Simulation summary

GGA-PBEsol run on body-centered cubic Nb, migration of the Al_Nb–V_Nb pair, path: the lowest for long-range travel (remark: this method makes the host too soft in shear; a rival form or path lies close; an unconfirmed saddle; this method missed its lab check) finished: slope of the migration barrier with tensile biaxial strain in the (110) plane (minimum over orientations) = -51 meV/%, slope of the migration barrier with tensile biaxial strain in the (110) plane (maximum over orientations) = 34 meV/%, slope of the migration barrier with tensile strain under uniaxial stress along [100] = -5 meV/%